Simulation summary

1. MgZnSe2 (magnesium zinc selenide) (#115), +0.75% (001) biaxial strain: PBEsol calculated VBM–CBM gap 1.71 eV
2. intermetallic Sc6NiPd2Zn3 (#65): r2SCAN average volume per atom 17.8 Å^3/atom